Crystal & Theory & log₁₀ of the hole density in cm⁻³ & Acceptor energy level [eV] & Compensating charge density (log10 of the value in cm⁻³) & Supersaturation Δμ [eV] \\
\hline
Be-doped GaAs (10^18.4 cm⁻³) grown at 850 °C with an anion share of 0.5 & VASP (PBEsol with hybrid band edges) & 18.40 & 0.0202 & 14.86 & -0.760 \\